Calculated properties

- PtRuW$_{2}$ [P4/mmm]: DFT (LDA) elastic stiffness coefficient c$_{13}$ 239.9 GPa, elastic stiffness coefficient c$_{33}$ 577.7 GPa, elastic stiffness coefficient c$_{44}$ 233.6 GPa, Hill-averaged Poisson ratio 0.271, longitudinal wave velocity of the polycrystalline aggregate 5.643 km s⁻¹, transverse acoustic velocity v$_{T}$ in polycrystalline form 3.163 km s⁻¹
- Bi$_{2}$Eu$_{3}$ [P$\bar{3}$m1]: DFT-PBEsol elastic stiffness coefficient c$_{13}$ 19.87 GPa, elastic stiffness coefficient c$_{33}$ 50.49 GPa, elastic stiffness coefficient c$_{44}$ 15.49 GPa, maximum local spin moment 6.995 Bohr magnetons, Hill-averaged Poisson ratio 0.308, longitudinal wave velocity of the polycrystalline aggregate 2.553 km s⁻¹
- Al$_{3}$InP$_{3}$Sb [P3m1]: DFT-PBEsol elastic stiffness coefficient c$_{13}$ 37.76 GPa, elastic stiffness coefficient c$_{33}$ 144.2 GPa, elastic stiffness coefficient c$_{44}$ 28.06 GPa, Hill-averaged Poisson ratio 0.286, Vickers hardness predicted by an empirical model 5.306 GPa, longitudinal wave velocity of the polycrystalline aggregate 5.710 km s⁻¹
- YLiS$_{2}$ [P$\bar{3}$m1]: DFT-PBEsol elastic stiffness coefficient c$_{13}$ 9.30 GPa, elastic stiffness coefficient c$_{33}$ 94.23 GPa, elastic stiffness coefficient c$_{44}$ 15.68 GPa, Hill-averaged Poisson ratio 0.253, longitudinal wave velocity of the polycrystalline aggregate 5.074 km s⁻¹, transverse acoustic velocity v$_{T}$ in polycrystalline form 2.919 km s⁻¹
- Fe$_{2}$Pb$_{2}$OS$_{2}$F$_{2}$ [I4/mmm]: DFT-PBEsol elastic stiffness coefficient c$_{13}$ 49.21 GPa, elastic stiffness coefficient c$_{33}$ 98.45 GPa, elastic stiffness coefficient c$_{44}$ 31.02 GPa, maximum local spin moment 2.957 Bohr magnetons, Hill-averaged Poisson ratio 0.297, longitudinal wave velocity of the polycrystalline aggregate 4.075 km s⁻¹
- Zn$_{3}$HgMg$_{2}$Te$_{6}$ [P3m1]: DFT-PBEsol elastic stiffness coefficient c$_{13}$ 27.93 GPa, elastic stiffness coefficient c$_{33}$ 76.17 GPa, elastic stiffness coefficient c$_{44}$ 13.58 GPa, Hill-averaged Poisson ratio 0.331, longitudinal wave velocity of the polycrystalline aggregate 3.450 km s⁻¹, transverse acoustic velocity v$_{T}$ in polycrystalline form 1.734 km s⁻¹
- ZnTa [P4/mmm]: DFT-HSE06 elastic stiffness coefficient c$_{13}$ 117.4 GPa, elastic stiffness coefficient c$_{33}$ 208.2 GPa, elastic stiffness coefficient c$_{44}$ 134.8 GPa, Hill-averaged Poisson ratio 0.284, longitudinal wave velocity of the polycrystalline aggregate 4.595 km s⁻¹, transverse acoustic velocity v$_{T}$ in polycrystalline form 2.524 km s⁻¹
- ZnCu$_{2}$I$_{4}$ [P$\bar{4}$2m]: DFT (LDA) elastic stiffness coefficient c$_{13}$ 27.98 GPa, elastic stiffness coefficient c$_{33}$ 44.85 GPa, elastic stiffness coefficient c$_{44}$ 22.85 GPa, Hill-averaged Poisson ratio 0.300, longitudinal wave velocity of the polycrystalline aggregate 3.063 km s⁻¹, transverse acoustic velocity v$_{T}$ in polycrystalline form 1.637 km s⁻¹
- CdPt$_{3}$ [P$\bar{6}$m2]: DFT-PBEsol elastic stiffness coefficient c$_{13}$ 172.7 GPa, elastic stiffness coefficient c$_{33}$ 341.8 GPa, elastic stiffness coefficient c$_{44}$ 41.96 GPa, Drude plasma energy ħω_p averaged over directions 6.316 eV, unscreened plasma energy in the basal plane 6.778 eV, ħω_p,c 5.272 eV
- CuGePTe [R3m]: WC elastic stiffness coefficient c$_{13}$ 51.67 GPa, elastic stiffness coefficient c$_{33}$ 115.5 GPa, elastic stiffness coefficient c$_{44}$ 26.42 GPa, Hill-averaged Poisson ratio 0.416
- Al$_{3}$Co$_{4}$Fe [P4/mmm]: DFT-PBEsol elastic stiffness coefficient c$_{13}$ 155.6 GPa, elastic stiffness coefficient c$_{33}$ 274.8 GPa, elastic stiffness coefficient c$_{44}$ 151.7 GPa, maximum local spin moment 2.808 Bohr magnetons, Hill-averaged Poisson ratio 0.265, longitudinal wave velocity of the polycrystalline aggregate 7.079 km s⁻¹
- Ga$_{2}$ZrMg [P4/mmm]: DFT-PBEsol elastic stiffness coefficient c$_{13}$ 61.60 GPa, elastic stiffness coefficient c$_{33}$ 184.3 GPa, elastic stiffness coefficient c$_{44}$ 67.54 GPa, Hill-averaged Poisson ratio 0.221, longitudinal wave velocity of the polycrystalline aggregate 5.447 km s⁻¹, transverse acoustic velocity v$_{T}$ in polycrystalline form 3.259 km s⁻¹
- ZnCuRu$_{2}$ [P4mm]: r2SCAN+rVV10 elastic stiffness coefficient c$_{13}$ 176.0 GPa, elastic stiffness coefficient c$_{33}$ 246.4 GPa, elastic stiffness coefficient c$_{44}$ 144.7 GPa, Hill-averaged Poisson ratio 0.281, longitudinal wave velocity of the polycrystalline aggregate 5.830 km s⁻¹, transverse acoustic velocity v$_{T}$ in polycrystalline form 3.218 km s⁻¹
- In$_{2}$AuPt [P$\bar{3}$m1]: DFT-PBEsol elastic stiffness coefficient c$_{13}$ 76.72 GPa, elastic stiffness coefficient c$_{33}$ 249.8 GPa, elastic stiffness coefficient c$_{44}$ 39.22 GPa, Drude plasma energy ħω_p averaged over directions 7.302 eV, unscreened plasma energy in the basal plane 8.065 eV, ħω_p,c 5.465 eV
- Zn$_{3}$CdBe$_{4}$Te$_{8}$ [P3m1]: DFT-PBEsol elastic stiffness coefficient c$_{13}$ 27.50 GPa, elastic stiffness coefficient c$_{33}$ 118.7 GPa, elastic stiffness coefficient c$_{44}$ 22.63 GPa, Hill-averaged Poisson ratio 0.277, longitudinal wave velocity of the polycrystalline aggregate 4.013 km s⁻¹, transverse acoustic velocity v$_{T}$ in polycrystalline form 2.229 km s⁻¹
- Ga$_{5}$InP$_{6}$ [P3m1]: DFT-PBEsol elastic stiffness coefficient c$_{13}$ 36.54 GPa, elastic stiffness coefficient c$_{33}$ 179.5 GPa, elastic stiffness coefficient c$_{44}$ 38.19 GPa, Hill-averaged Poisson ratio 0.254, Vickers hardness predicted by an empirical model 7.128 GPa, longitudinal wave velocity of the polycrystalline aggregate 5.779 km s⁻¹
- LiHgBiF6 [P3]: DFT-r2SCAN elastic stiffness coefficient c$_{13}$ 61.73 GPa, elastic stiffness coefficient c$_{33}$ 134.2 GPa, elastic stiffness coefficient c$_{44}$ 38.51 GPa, Hill-averaged Poisson ratio 0.327, longitudinal wave velocity of the polycrystalline aggregate 3.758 km s⁻¹, transverse acoustic velocity v$_{T}$ in polycrystalline form 1.905 km s⁻¹
- Li2InAsS4 [I-42m]: DFT-PBEsol elastic stiffness coefficient c$_{13}$ 14.25 GPa, elastic stiffness coefficient c$_{33}$ 34.54 GPa, elastic stiffness coefficient c$_{44}$ 14.97 GPa, Hill-averaged Poisson ratio 0.259, longitudinal wave velocity of the polycrystalline aggregate 3.847 km s⁻¹, transverse acoustic velocity v$_{T}$ in polycrystalline form 2.194 km s⁻¹
- strontium diazenide (SrN$_{2}$) [I4/mmm]: DFT-r2SCAN elastic stiffness coefficient c$_{13}$ 19.51 GPa, elastic stiffness coefficient c$_{33}$ 299.9 GPa, elastic stiffness coefficient c$_{44}$ 21.38 GPa, Hill-averaged Poisson ratio 0.288, longitudinal wave velocity of the polycrystalline aggregate 5.558 km s⁻¹, transverse acoustic velocity v$_{T}$ in polycrystalline form 3.035 km s⁻¹
- TiVCo2P2 [P-4m2]: DFT-PBEsol elastic stiffness coefficient c$_{13}$ 147.4 GPa, elastic stiffness coefficient c$_{33}$ 317.5 GPa, elastic stiffness coefficient c$_{44}$ 103.8 GPa, maximum local spin moment 0.729 Bohr magnetons, Hill-averaged Poisson ratio 0.295, longitudinal wave velocity of the polycrystalline aggregate 7.434 km s⁻¹
- GaPt$_{2}$Zr$_{2}$P [I$\bar{4}$2d]: DFT-PBEsol elastic stiffness coefficient c$_{13}$ 129.9 GPa, elastic stiffness coefficient c$_{33}$ 212.3 GPa, elastic stiffness coefficient c$_{44}$ 66.44 GPa, Hill-averaged Poisson ratio 0.341, longitudinal wave velocity of the polycrystalline aggregate 4.836 km s⁻¹, transverse acoustic velocity v$_{T}$ in polycrystalline form 2.375 km s⁻¹
- HfCuAg [I4mm]: DFT-PBEsol elastic stiffness coefficient c$_{13}$ 121.3 GPa, elastic stiffness coefficient c$_{33}$ 202.1 GPa, elastic stiffness coefficient c$_{44}$ 63.53 GPa, Drude plasma energy ħω_p averaged over directions 3.080 eV, unscreened plasma energy in the basal plane 3.381 eV, ħω_p,c 2.368 eV
- CoSrO$_{6}$I [P312]: BLYP elastic stiffness coefficient c$_{13}$ 44.06 GPa, elastic stiffness coefficient c$_{33}$ 105.4 GPa, elastic stiffness coefficient c$_{44}$ 36.70 GPa, Hill-averaged Poisson ratio 0.279, longitudinal wave velocity of the polycrystalline aggregate 5.543 km s⁻¹, transverse acoustic velocity v$_{T}$ in polycrystalline form 3.071 km s⁻¹
- Zn3Al2O6 [R3m]: DFT-PBEsol elastic stiffness coefficient c$_{13}$ 115.0 GPa, elastic stiffness coefficient c$_{33}$ 326.0 GPa, elastic stiffness coefficient c$_{44}$ 49.39 GPa, Hill-averaged Poisson ratio 0.358, longitudinal wave velocity of the polycrystalline aggregate 7.084 km s⁻¹, transverse acoustic velocity v$_{T}$ in polycrystalline form 3.328 km s⁻¹
- VPtGa2 [P4/mmm]: DFT-PBEsol elastic stiffness coefficient c$_{13}$ 154.1 GPa, elastic stiffness coefficient c$_{33}$ 234.3 GPa, elastic stiffness coefficient c$_{44}$ 60.34 GPa, Drude plasma energy ħω_p averaged over directions 4.460 eV, unscreened plasma energy in the basal plane 4.260 eV, ħω_p,c 4.837 eV
- WPtSrO$_{6}$ [P312]: DFT-PBEsol elastic stiffness coefficient c$_{13}$ 69.87 GPa, elastic stiffness coefficient c$_{33}$ 101.0 GPa, elastic stiffness coefficient c$_{44}$ 39.63 GPa, Hill-averaged Poisson ratio 0.330, longitudinal wave velocity of the polycrystalline aggregate 4.546 km s⁻¹, transverse acoustic velocity v$_{T}$ in polycrystalline form 2.290 km s⁻¹
- HgCd$_{3}$Mg$_{2}$Se$_{6}$ [P3m1]: DFT-PBEsol elastic stiffness coefficient c$_{13}$ 35.12 GPa, elastic stiffness coefficient c$_{33}$ 77.25 GPa, elastic stiffness coefficient c$_{44}$ 12.95 GPa, Hill-averaged Poisson ratio 0.364, longitudinal wave velocity of the polycrystalline aggregate 3.628 km s⁻¹, transverse acoustic velocity v$_{T}$ in polycrystalline form 1.677 km s⁻¹
- Sc$_{2}$MgSiO$_{6}$ [R3]: DFT-PBEsol elastic stiffness coefficient c$_{13}$ 84.21 GPa, elastic stiffness coefficient c$_{33}$ 224.1 GPa, elastic stiffness coefficient c$_{44}$ 94.76 GPa, Hill-averaged Poisson ratio 0.263, longitudinal wave velocity of the polycrystalline aggregate 8.579 km s⁻¹, transverse acoustic velocity v$_{T}$ in polycrystalline form 4.863 km s⁻¹
- Cs3AsS3 [R3m]: DFT-PBEsol elastic stiffness coefficient c$_{13}$ 12.62 GPa, elastic stiffness coefficient c$_{33}$ 43.80 GPa, elastic stiffness coefficient c$_{44}$ 7.68 GPa, Hill-averaged Poisson ratio 0.298, longitudinal wave velocity of the polycrystalline aggregate 2.352 km s⁻¹, transverse acoustic velocity v$_{T}$ in polycrystalline form 1.262 km s⁻¹
- CuAlRu$_{2}$ [R$\bar{3}$m]: DFT-PBEsol elastic stiffness coefficient c$_{13}$ 140.5 GPa, elastic stiffness coefficient c$_{33}$ 395.4 GPa, elastic stiffness coefficient c$_{44}$ 76.67 GPa, Hill-averaged Poisson ratio 0.347, longitudinal wave velocity of the polycrystalline aggregate 5.936 km s⁻¹, transverse acoustic velocity v$_{T}$ in polycrystalline form 2.872 km s⁻¹
- SnHf$_{2}$ [I4/mmm]: DFT-PBEsol elastic stiffness coefficient c$_{13}$ 84.74 GPa, elastic stiffness coefficient c$_{33}$ 192.4 GPa, elastic stiffness coefficient c$_{44}$ 94.11 GPa, Hill-averaged Poisson ratio 0.318
- MoNi2 [P6/mmm]: HISS elastic stiffness coefficient c$_{13}$ 141.9 GPa, elastic stiffness coefficient c$_{33}$ 569.3 GPa, elastic stiffness coefficient c$_{44}$ 61.04 GPa, Hill-averaged Poisson ratio 0.344, longitudinal wave velocity of the polycrystalline aggregate 6.349 km s⁻¹, transverse acoustic velocity v$_{T}$ in polycrystalline form 3.099 km s⁻¹